DFT results

Compound	Symmetry	Functional	Energy relative to the composition-weighted average of Y2Sc3N5 and Ga2Sc3N5 in their C2/m forms [meV atom⁻¹]
YGaSc3N5	Cm	PET-MAD-S 1.6 (machine-learned potential)	28.19